imidazole adsorbed on hydroxylated monoclinic HfO2(-111), with 2.3 terminal OH and 2.3 bridging OH per nm² (coverage 0.76 per nm², intact) was studied in r2SCAN+rVV10, where its shortest interfacial N-Hf bond, adsorbate N to substrate Hf equals 2.33 Å and its largest adsorption-induced change in C-N bond length equals -0.017 Å.